{"formula": "sixth intermediate in the aqueous cleavage of the Si-N bond of Si(NH2)3-N(SiH3)2 (a cluster model of silicon nitride) by water (helped by NH4⁺)", "case": "3 further explicit waters, etchant at 1 mol/L, associative path; at this point: adduct", "xc": "B3LYP-D4/C-PCM", "Si–N_LG distance (LG: leaving group) [angstrom]": 2.039}